Computed values

crystal, symmetry, theory, result
YPt8, I4/mmm, r²SCAN, average Bader volume of Y 11.7 Å³; average Bader volume of Pt 16.7 Å³
K3MgBr6, Cmc21, r2SCAN+rVV10, average Bader volume of K 22.2 Å³; average Bader volume of Mg 6.2 Å³; average Bader volume of Br 43.6 Å³
Ba5Sb, C2/m, r²SCAN, average Bader volume of Ba 57.6 Å³; average Bader volume of Sb 58.9 Å³
Li5CrBr2Cl6, Cmmm, r2SCAN+U, average Bader volume of Li 3.7 Å³; average Bader volume of Cr 9.5 Å³; average Bader volume of Br 32.9 Å³; average Bader volume of Cl 30.9 Å³
Y4NiSn8, Pmm2, r²SCAN, average Bader volume of Y 17.3 Å³; average Bader volume of Ni 16.6 Å³; average Bader volume of Sn 29.9 Å³
Ba2Ru3O10, C2/m, r²SCAN, average Bader volume of Ba 21.9 Å³; average Bader volume of Ru 9.7 Å³; average Bader volume of O 12.2 Å³
V5Se4, C2/m, r²SCAN, average Bader volume of V 11.7 Å³; average Bader volume of Se 26.8 Å³
BaAg2In2, Pnma, r²SCAN, average Bader volume of Ba 28.4 Å³; average Bader volume of Ag 26.1 Å³; average Bader volume of In 26.8 Å³
CuAu-ordered Ga2AsP, -, r²SCAN, average Bader volume of Ga 15.7 Å³; average Bader volume of As 28.1 Å³; average Bader volume of P 26.4 Å³
Li4FeW2SbO12, P1, r2SCAN+U, average Bader volume of Li 3.0 Å³; average Bader volume of Fe 7.5 Å³; average Bader volume of W 8.5 Å³; average Bader volume of Sb 8.7 Å³; average Bader volume of O 13.0 Å³
La4Pd12In, Im-3m, r²SCAN, average Bader volume of La 19.7 Å³; average Bader volume of Pd 19.3 Å³; average Bader volume of In 17.9 Å³
Rb3PuO4(OH)2·H2O, P21/c, r2SCAN+U, average Bader volume of Rb 25.7 Å³; average Bader volume of Pu 13.3 Å³; average Bader volume of O 17.0 Å³; average Bader volume of H 1.9 Å³
K5NaP2, P63/mmc, r2SCAN+rVV10, average Bader volume of K 27.1 Å³; average Bader volume of Na 13.9 Å³; average Bader volume of P 64.2 Å³
Sc3ZrZn2, P4/mmm, r²SCAN, average Bader volume of Sc 13.2 Å³; average Bader volume of Zr 32.3 Å³; average Bader volume of Zn 25.0 Å³
Ti6InSn, Amm2, r²SCAN, average Bader volume of Ti 14.9 Å³; average Bader volume of In 26.9 Å³; average Bader volume of Sn 28.8 Å³
Cs2B12I12, R-3, r2SCAN+rVV10, average Bader volume of Cs 40.0 Å³; average Bader volume of B 7.2 Å³; average Bader volume of I 47.4 Å³
Ba4Pd2Cu, Cm, r²SCAN, average Bader volume of Ba 35.7 Å³; average Bader volume of Pd 37.0 Å³; average Bader volume of Cu 36.1 Å³
TiNi2Cu, Pmmn, r²SCAN, average Bader volume of Ti 9.2 Å³; average Bader volume of Ni 12.9 Å³; average Bader volume of Cu 12.2 Å³
LaSc2Zr, Pmmm, r²SCAN, average Bader volume of La 32.1 Å³; average Bader volume of Sc 19.7 Å³; average Bader volume of Zr 36.6 Å³
C6H8Br2HgN2, P-1, r2SCAN+rVV10, average Bader volume of N 15.3 Å³; average Bader volume of H 6.5 Å³; average Bader volume of Hg 22.3 Å³; average Bader volume of C 9.4 Å³; average Bader volume of Br 35.9 Å³
Sr2PdAu3Ga4, P-4m2, r²SCAN, average Bader volume of Sr 18.8 Å³; average Bader volume of Pd 22.4 Å³; average Bader volume of Au 27.5 Å³; average Bader volume of Ga 16.9 Å³
Y6Ru5Cu, Cmmm, r²SCAN, average Bader volume of Y 14.7 Å³; average Bader volume of Ru 25.5 Å³; average Bader volume of Cu 20.8 Å³
Cs2P3, Fddd, r2SCAN+rVV10, average Bader volume of Cs 39.7 Å³; average Bader volume of P 30.9 Å³
AgUBr6, P-31m, r2SCAN+rVV10, average Bader volume of Ag 19.4 Å³; average Bader volume of U 18.3 Å³; average Bader volume of Br 36.8 Å³
MgCd2RuO6, P21/c, r²SCAN, average Bader volume of Mg 4.5 Å³; average Bader volume of Cd 13.5 Å³; average Bader volume of Ru 9.1 Å³; average Bader volume of O 11.9 Å³
C8H22I6N2Pb, P21/c, r2SCAN+rVV10, average Bader volume of N 13.2 Å³; average Bader volume of H 5.8 Å³; average Bader volume of Pb 26.5 Å³; average Bader volume of C 8.7 Å³; average Bader volume of I 51.3 Å³
RbMnNpO6, P312, r2SCAN+U, average Bader volume of Rb 27.1 Å³; average Bader volume of Mn 6.8 Å³; average Bader volume of Np 13.6 Å³; average Bader volume of O 15.6 Å³
Ti6RuAl, C2/m, r²SCAN, average Bader volume of Ti 14.1 Å³; average Bader volume of Ru 26.8 Å³; average Bader volume of Al 18.3 Å³
Ba3Pt2, P-3m1, r²SCAN, average Bader volume of Ba 29.5 Å³; average Bader volume of Pt 39.9 Å³
PdAu8Al2, C2/m, r²SCAN, average Bader volume of Pd 15.9 Å³; average Bader volume of Au 19.4 Å³; average Bader volume of Al 6.4 Å³
Nb2Mn3Fe, C2, r²SCAN, average Bader volume of Nb 15.8 Å³; average Bader volume of Mn 13.3 Å³; average Bader volume of Fe 13.9 Å³
La4Bi3Se, P2/c, r2SCAN+rVV10, average Bader volume of La 24.9 Å³; average Bader volume of Bi 45.9 Å³; average Bader volume of Se 37.0 Å³